Calculated properties

According to PBEsol+DMFT at 600 K, paramagnetic, monoclinic CrRuBr6 (space group P2/m, #10) has a highest DMFT-calculated instantaneous local moment along the quantization axis of 3.36 μB and a largest screened local moment along one axis from paramagnetic DMFT of 3.2 μB.
According to GGA-PBEsol, orthorhombic LaCuSnS3 (space group Pmmn, #59) has a magnetic moment of 0.00 Bohr magnetons per atom.
At the HSEsol level, tetragonal BaPb2F6 (space group I4/mmm, #139) shows a heat of formation of -2.94 eV/atom.
According to HSE06+D3, orthorhombic LuBrF2 (space group Pmmn, #59) has a heat of formation of -3.41 eV/atom.
According to PBEsol+DMFT at 600 K with a fixed double counting, paramagnetic, NiCoSe2 (space group P4/nmm) (double counting: fixed, kelvin: 600) has a DMFT-calculated electronic gap of the paramagnet of 0.0 eV, a correlation-induced mass enhancement calculated with DMFT of 1.5, a coefficient of the T-linear electronic heat capacity per formula unit in DMFT of 17.5 mJ/(mol K²), a largest screened local moment along one axis from paramagnetic DMFT of 0.5 μB and a highest DMFT-calculated instantaneous local moment along the quantization axis of 1.60 μB.
According to DD-r2SCANH, hexagonal Ca10O(PO4)6 (space group P-6, #174) has a calculated band gap of 6.14 eV.
According to GGA-PBE, orthorhombic Cs2CrO4 (space group Cmcm, #63) (spin-restricted) has a crystallographic density D_x of 3.78 g cm⁻³ and an energy of cohesion of 4.61 eV/atom. When Cs2CrO4 (phase not stated) is measured, the density is 4.237 g/cm³ (orthorhombic).
According to r²SCAN, tetragonal AcRu2Si2 (space group I4/mmm, #139) has a magnetic moment of 0.00 Bohr magnetons per atom.
At the r²SCAN level, tetragonal TiCrGe (space group I4/mmm, #139) shows a crystallographic density D_x of 6.27 g cm⁻³, an energy of cohesion of 4.46 eV/atom and a density of states at the Fermi level of 0.51 per eV per atom.
At the r²SCAN level, monoclinic BaAs2O6 (space group C2/c, #15) shows a crystallographic density D_x of 4.96 g cm⁻³, an E_compound − E_competing phases of 10 meV/atom and an energy of cohesion of 4.66 eV/atom.
According to HSE, LiInI2 (space group I4/mcm) has a calculated band gap of 1.30 eV.
At the r²SCAN level, tetragonal Hf7Ta4Co8 (space group I4/mmm, #139) shows a heat of formation of -0.32 eV/atom.
At the GGA-PBE level, tetragonal La2MgCo6 (space group I41/amd, #141) shows a max. atomic moment of 1.28 μB, a saturation magnetization of 0.49 T, a magnitude of the spin polarisation P at the Fermi energy of 75 % and a magnetic energy difference ΔE = E_other − E_FM (lowest-energy other order) of 51 meV per magnetic atom.
At the r²SCAN level, triclinic LaMgBeH7 (space group P1, #1) shows an average volume per atom of 9.7 Å3/atom.
At the r²SCAN level, tetragonal YFeS2 (space group I4122, #98) shows a max. atomic moment of 2.90 μB and a saturation magnetization of 0.00 T.
According to r2SCAN+rVV10, Ba3GaS4Cl (space group Pnma) has a calculated min. direct gap of 3.57 eV.